Computed values

Task: estimate the PET-MAD-S 1.6 (machine-learned potential) result for B2NP [Ima2].
Answer: formation energy from the elements -0.3 eV atom⁻¹